Simulation summary

compound & symmetry & case & method & electronic density of states near the Fermi level (within about 0.4 eV) [states/eV per atom] \\
\hline
Ge1 In1 Sr1 & Pnma & - & PBEsol & 0.344 \\
C2 Si1 Ta1 & P3m1 & ordered P3m1 structure with 38% unlike-atom pairs & PBEsol & 0.327 \\